Calculated properties

Within transition-state theory on r2SCAN+rVV10, the reaction O-H* + LaCp3 → O-La(C5H5)2* + CpH (LaCp3 = tris(cyclopentadienyl)lanthanum) at a full inhibitor layer of butanethiol (bound by BuSH + OH* → C4H9S* + H2O; 3.3 per nm²) on a-HfO₂ with an OH site density of 6.7 sites/nm² (surface cell area 1.19 nm², p = 10 Pa) (remark: not checked against measurements; one patch of a glass that a learned potential made; the inhibitors move aside, over an unknown barrier; with estimated vibrations) is found to have a log10 of the net rate per site in s⁻¹ at 150 °C, ignoring competing reactions of -10.0, a log10 of the net rate per site in s⁻¹ at 250 °C, ignoring competing reactions of -8.4 and a log10 of the net rate per site in s⁻¹ at 350 °C, ignoring competing reactions of -7.4.
Bis(ethylcyclopentadienyl)ruthenium adsorbed on a full inhibitor layer of pinacolborane (bound by HBpin → BC6H12O2* + ½ H2; 2.5 per nm²), less one molecule per cell, on bare Ru(0001) surface (lateral cell area: 1.57 nm²) was studied in transition-state theory on optB88-vdW//r2SCAN+rVV10 (remark: not checked against measurements; with estimated vibrations), where its Arrhenius E_a for molecular desorption at 250 °C equals 0.79 eV, its log10 of the molecular desorption rate constant in s⁻¹ at 150 °C equals 9.1, its log10 of the molecular desorption rate constant in s⁻¹ at 250 °C equals 10.9 and its log10 of the molecular desorption rate constant in s⁻¹ at 350 °C equals 12.1.
Within transition-state theory on rev-vdW-DF2//r2SCAN+rVV10, Mo(C6H6)2 adsorbed on a full inhibitor layer of butanethiol (bound by BuSH → C4H9S* + ½ H2; 6.1 per nm²) on bare W(110) (1.48 nm² cell) (remark: not checked against measurements; a structure isn't fully relaxed; with estimated vibrations) is found to have an Arrhenius E_a for molecular desorption at 250 °C of 0.39 eV, a log10 of the molecular desorption rate constant in s⁻¹ at 150 °C of 11.8 and a log10 of the molecular desorption rate constant in s⁻¹ at 250 °C of 12.7.
Within transition-state theory on r2SCAN+rVV10, the reaction HfCl4 → HfCl3* + Cl* at a full inhibitor layer of CF3C2H4SH (bound by CF3C2H4SH → C3H4SF3* + ½ H2; 6.1 per nm²) on bare Cu(111) (1.48 nm² cell, gas at 10 Pa) (remark: not checked against measurements; a higher saddle may lie on the way; a surface atom is drawn up, over an unknown barrier; an unconfirmed saddle; with estimated vibrations) is found to have a log10 A (s⁻¹), reaction from the adsorbed state, 250 °C of 12.7 and a log10 of the rate constant from the adsorbed state in s⁻¹ at 250 °C of -17.6.
The reaction [C4H9S]* + MoO2(acac)2 → acac* + [C4H9S]MoO2(acac) (MoO2(acac)2 = bis(acetylacetonato)dioxomolybdenum) at a full inhibitor layer of butanethiol (bound by BuSH → C4H9S* + ½ H2; 5.6 per nm²) on bare TiN(100) (1.78 nm² cell, gas at 10 Pa) was studied in transition-state theory on r2SCAN+rVV10 (remark: not checked against measurements; from a constrained structure, not a true saddle; its electronic state is in doubt; the reference layer relaxed to a lower form; with estimated vibrations), where its log10 A (s⁻¹), reaction from the adsorbed state, 250 °C equals 9.0 and its log10 of the rate constant from the adsorbed state in s⁻¹ at 250 °C equals -50.2.
Within transition-state theory on ωB97M-V//r2SCAN+rVV10, tris(cyclopentadienyl)lanthanum adsorbed on a full inhibitor layer of (dimethylamino)trimethylsilane (bound by SiMe3(NMe2) + H* → SiC3H9* + C2H7N; 2.8 per nm²), less one molecule per cell, on amorphous SiO2 with 4.1 OH per nm² (1.45 nm² cell) (remark: not checked against measurements; one patch of a glass that a learned potential made; the slab has a lower form; with estimated vibrations) is found to have an Arrhenius E_a for molecular desorption at 250 °C of 1.09 eV, a log10 of the molecular desorption rate constant in s⁻¹ at 150 °C of 4.5, a log10 of the molecular desorption rate constant in s⁻¹ at 250 °C of 7.0 and a log10 of the molecular desorption rate constant in s⁻¹ at 350 °C of 8.7.
The reaction Mo(NtBu)2(NMe2)* + H2 → MoH(NtBu)2* + HNMe2 on β-Si3N4(0001) with 6.0 OH and 6.0 NH per nm², carrying the product of O-H* + Mo(NtBu)2(NMe2)2 → O-Mo(NtBu)2(NMe2)* + HNMe2 (1.50 nm² cell, gas at 10 Pa) was studied in transition-state theory on ωB97M-V//r2SCAN+rVV10 (remark: not checked against measurements; the precursor's own reaction is doubtful; the reference surface relaxed to a lower form; the slab has a lower form), where its log10(k_rev/s⁻¹) at 250 °C equals -2.5, its E_a for desorption of the gaseous product (Arrhenius, 250 °C) equals 0.92 eV, its log10[k_des(product) (s⁻¹)] at 250 °C equals 8.7 and its log10 of the fraction of impinging molecules that react at 250 °C equals -17.4.
The reaction O-[C4H12NSi]* + HfCl4 → O-HfCl3* + [C4H12NSi]Cl at a full inhibitor layer of bis(dimethylamino)dimethylsilane (bound by SiMe2(NMe2)2 + H* → SiC4H12N* + C2H7N; 2.0 per nm²) on OH-terminated a-MoO₃ (4.1 OH/nm²) as a model for molybdenum native oxide (surface cell area 1.46 nm², p = 10 Pa) was studied in transition-state theory on optB88-vdW//r2SCAN+rVV10 (remark: not checked against measurements; an unconfirmed saddle; one patch of a glass that a learned potential made; with estimated vibrations), where its log10 of the rate constant from the adsorbed state in s⁻¹ at 250 °C equals 2.3.
Within transition-state theory on HSE06-D3(BJ)//r2SCAN+rVV10, the reaction [C6H6N]* + MoCl5 → Cl* + [C6H6N]MoCl4 at a full inhibitor layer of aniline (bound by aniline + OH* → C6H6N* + H2O; 3.3 per nm²) on OH-terminated hexagonal La₂O₃(0001) at a coverage of 10.0 OH nm⁻² (surface cell area 1.20 nm², p = 10 Pa) (remark: not checked against measurements; its electronic state is in doubt; other bonds change too; the slab has a lower form; the surface has many forms, and lower ones may exist; with estimated vibrations) is found to have an E_a for desorption of the gaseous product (Arrhenius, 400 °C) of 1.12 eV and a log10[k_des(product) (s⁻¹)] at 400 °C of 11.4.